Sc3Am(BO3)4 [C2] by DFT (r2SCAN) -> magnitude of the spin contribution to the americium magnetic moment in the presence of SOC 5.31 Bohr magnetons, net spin magnetisation including spin-orbit coupling 5.84 μB per formula unit
K2LaPuS4 [P2/m] by r2SCAN+rVV10 -> magnitude of the spin contribution to the plutonium magnetic moment in the presence of SOC 4.56 Bohr magnetons, net spin magnetisation including spin-orbit coupling 4.85 μB per formula unit
TlAg2Np3S8 [R3m] by r2SCAN+rVV10 -> magnitude of the spin contribution to the neptunium magnetic moment in the presence of SOC 2.80 Bohr magnetons, net spin magnetisation including spin-orbit coupling 8.62 μB per formula unit
Ni2Pt3Au [P4/mmm] by DFT (r2SCAN) -> magnitude of the spin contribution to the nickel magnetic moment in the presence of SOC 1.01 Bohr magnetons, net spin magnetisation including spin-orbit coupling 2.81 μB per formula unit
Rb2GdYTe4 [P-3m1] by r2SCAN+rVV10 -> magnitude of the spin contribution to the gadolinium magnetic moment in the presence of SOC 7.00 Bohr magnetons
Y2NpO6 [P4_2/mnm] by DFT (r2SCAN) -> magnitude of the spin contribution to the neptunium magnetic moment in the presence of SOC 0.95 Bohr magnetons, net spin magnetisation including spin-orbit coupling 0.95 μB per formula unit
Np2CmO6 [P-3m1] by DFT (r2SCAN) -> magnitude of the spin contribution to the neptunium magnetic moment in the presence of SOC 2.12 Bohr magnetons, size of the spin moment μS per curium atom with spin-orbit interaction included 6.23 Bohr magnetons, net spin magnetisation including spin-orbit coupling 11.60 μB per formula unit
PbV4Se8 [C2/m] by DFT (r2SCAN) -> magnitude of the spin contribution to the vanadium magnetic moment in the presence of SOC 1.56 Bohr magnetons, net spin magnetisation including spin-orbit coupling 6.03 μB per formula unit
Fe2Co5Pt5 [C2/m] by DFT (r2SCAN) -> magnitude of the spin contribution to the iron magnetic moment in the presence of SOC 3.24 Bohr magnetons, magnitude of the spin contribution to the cobalt magnetic moment in the presence of SOC 2.10 Bohr magnetons, magnitude of the spin contribution to the platinum magnetic moment in the presence of SOC 0.38 Bohr magnetons, net spin magnetisation including spin-orbit coupling 18.07 μB per formula unit
Fe3PdPt12 [P4/mmm] by DFT (r2SCAN) -> magnitude of the spin contribution to the iron magnetic moment in the presence of SOC 3.55 Bohr magnetons, net spin magnetisation including spin-orbit coupling 14.51 μB per formula unit
Fe6Pd5Au [Immm] by DFT (r2SCAN) -> magnitude of the spin contribution to the iron magnetic moment in the presence of SOC 3.24 Bohr magnetons, magnitude of the spin contribution to the palladium magnetic moment in the presence of SOC 0.35 Bohr magnetons, net spin magnetisation including spin-orbit coupling 20.41 μB per formula unit
KPuGeS3 [P2_1/m] by r2SCAN+rVV10 -> magnitude of the spin contribution to the plutonium magnetic moment in the presence of SOC 4.51 Bohr magnetons, net spin magnetisation including spin-orbit coupling 4.84 μB per formula unit
AuTeO4 [P21/c] by DFT (r2SCAN) -> magnitude of the spin contribution to the gold magnetic moment in the presence of SOC 0.33 Bohr magnetons
BaSrEuBiO6 [P-1] by DFT (r2SCAN) -> magnitude of the spin contribution to the europium magnetic moment in the presence of SOC 5.89 Bohr magnetons, net spin magnetisation including spin-orbit coupling 5.98 μB per formula unit
TlAuPuSe3 [Cmcm] by r2SCAN+rVV10 -> magnitude of the spin contribution to the plutonium magnetic moment in the presence of SOC 4.09 Bohr magnetons, net spin magnetisation including spin-orbit coupling 3.86 μB per formula unit
FrCuUTe3 [Cmcm] by r2SCAN+rVV10 -> magnitude of the spin contribution to the uranium magnetic moment in the presence of SOC 2.03 Bohr magnetons